Li2VS2 (P-3m1) by r²SCAN → density 2.79 g/cm³, energy above competing phases 73 meV/atom, cohesive energy 4.11 eV/atom
O₄Sr₃Yb (Pm-3m) by r²SCAN → density 6.35 g/cm³, energy above competing phases 53 meV/atom, cohesive energy 5.32 eV/atom
TaNiAs2 (P63/mmc) by r²SCAN → density 10.28 g/cm³, energy above competing phases 23 meV/atom, cohesive energy 5.04 eV/atom, states at Fermi level 0.43 per eV per atom
Hf3Hg2C2 (R-3m) by SCAN → density 13.98 g/cm³, states at Fermi level 0.31 per eV per atom
Ba₂CeCu₄O₈ (Cmmm) by r²SCAN → density 6.48 g/cm³, energy above competing phases 13 meV/atom, cohesive energy 5.02 eV/atom, states at Fermi level 0.17 per eV per atom
BiLi₃O₄ (P4₂/mnm) by r²SCAN+rVV10 → density 6.15 g/cm³, energy above competing phases -45 meV/atom, cohesive energy 4.07 eV/atom
Al₃GaLi₄O₈ (R-3m) by r²SCAN → density 3.92 g/cm³, energy above competing phases 23 meV/atom, cohesive energy 5.42 eV/atom
F₃₆Na₆Nb₅Sb (P1) by optB86b-vdW → density 3.36 g/cm³, energy above competing phases 46 meV/atom